Simulation summary

r2SCAN meta-GGA run on La4Mg3Ga in R-3m, No. 166, at p = 1 GPa (remark: without LO-TO splitting) finished: highest zone-center phonon = 212 cm⁻¹
PET-OMat-S (machine-learned potential) run on HfZrCu in P4/mmm finished: bulk modulus = 108 GPa
DD-RSH-CAM run on Ga2AlP2As in I-4m2, No. 119 finished: calculated smallest direct gap = 2.285 eV
DFT-LDA run on ordered Hf0.5Ti0.5SeTe in P3m1, No. 156 finished: volume = 24.1 Å³ per atom
HISS run on MnGa in Cmcm, +3.6% shear strain between [100] and [010] finished: lowest optical phonon at the zone centre (negative if imaginary) = 78.23 cm⁻¹
DFT-LDA run on YFeO3 in R-3c, No. 167, keeping the LaFeO3 lattice finished: calculated band gap = 0.00 eV; vs measured: YFeO3 (Pnma): band gap = 2.6 eV (n-type electrode)
DFT (PBEsol) run on ordered Ga1.5Al0.5NAs in Cm, No. 8, keeping the Ga3AlN2P2 lattice finished: density of states within about 0.2 eV of the Fermi level = 0.065 states/eV per atom
DFT-LDA run on Zr3Mn3Co3SiGe2 in Imm2, No. 44 (remark: doubtful: it includes the strain energy of another functional's geometry) finished: energy of mixing from ZrMnCoGe and ZrMnCoSi in the F-43m structure = -0.550 meV/atom
PBEsol+SOC run on NbPtSi2 in P4/nmm, No. 129 finished: calculated band gap = 0.00 eV
DFT (PBEsol) run on BaMgO2 in P4/nmm, No. 129 finished: volume = 14.9 Å³ per atom
DFT (PBEsol) run on Cu2ZnSiS2Te2 in C2, No. 5, (001) in-plane biaxial strain of -1.5% (remark: without LO-TO splitting) finished: highest zone-center phonon = 467 cm⁻¹
r2SCAN meta-GGA run on La4SnPb3O4 in I4mm, No. 107 (remark: doubtful) finished: density of states within about 0.4 eV of the Fermi level = 0.285 states/eV per atom
DFT (PBEsol) run on V6InSb in Pm-3 finished: bulk modulus = 177 GPa
PET-OMat-S (machine-learned potential) run on Sc2HfGa5 in I4mm, No. 107 finished: formation energy = -0.50 eV per atom
HSE06 hybrid DFT run on Ge5Si in I-4m2, No. 119, (001) in-plane biaxial strain of -0.8% finished: calculated band gap = 1.00 eV
HSE06 hybrid DFT run on Ca3AlO in Pm-3m, No. 221 finished: density of states within about 0.2 eV of the Fermi level = 0.530 states/eV per atom
DFT (PBEsol) run on MoPd3 in R-3m, No. 166, [1-100], [11-20] shear strain component = +4.5% (remark: without LO-TO splitting) finished: highest zone-center phonon = 240 cm⁻¹
DFT (PBEsol) run on Zn4Mg2Se4TeS in Cm, No. 8 finished: volume = 23.9 Å³ per atom
rVV10 run on GeSc2Te4 in R-3m, No. 166, (0001) in-plane biaxial strain of +0.5% finished: calculated band gap = 0.75 eV
HSE06+D3(BJ) run on TiPtSSe3 in Pm, No. 6, (100) in-plane biaxial strain of +0.75% finished: calculated band gap = 0.23 eV
r2SCAN meta-GGA run on PdCuZn4 in C2/m, No. 12 finished: volume = 13.5 Å³ per atom
PET-OMat-S (machine-learned potential) run on Sc6IrRu3Tl2 in I4mm, No. 107 finished: transverse speed of sound in a polycrystal = 2.346 km/s, elastic Debye temperature = 292.7 K
SevenNet-l3i5+D3(BJ) (machine-learned potential) run on K2FeGeTe4 in I-42m, No. 121, +1% [001] uniaxial strain finished: volume = 30.8 Å³ per atom
DFT (PBEsol) run on CaYAuAg in F-43m finished: volume = 22.6 Å³ per atom
r2SCAN meta-GGA run on Rb2PtS2 in Immm, No. 71, keeping the K2PtS2 lattice finished: static dielectric constant = 7.3
MACE-MPA-0 (machine-learned potential) run on L12 Ni3Fe, (001) in-plane biaxial strain of -1.2% finished: energy relative to the unstrained cell = 3.150 meV/atom, mean in-plane stress, positive in tension = -3.880 GPa
WC run on LiHg2BSe4 in I-4, No. 82, (001) in-plane biaxial strain of +3% finished: volume = 23.2 Å³ per atom
SevenNet-0 (machine-learned potential) run on La2CrMoO8 in C2, +3% uniaxial strain along [001] (remark: without LO-TO splitting) finished: highest zone-center phonon = 796 cm⁻¹
HSE06 hybrid DFT run on Cr3FeAl4 in P4/mmm, No. 123 (remark: not the ground state; doubtful) finished: formation energy = -0.12 eV per atom
HSE06 hybrid DFT run on Pb2GeSn in R-3m finished: volume = 35.1 Å³ per atom
HISS run on Sn6SiO8 in F-43m, No. 216, at p = 10 GPa finished: lowest optical phonon at the zone centre (negative if imaginary) = -112.4 cm⁻¹
HSE06 hybrid DFT run on Ca2PdO4 in Cmmm finished: formation energy = -1.98 eV per atom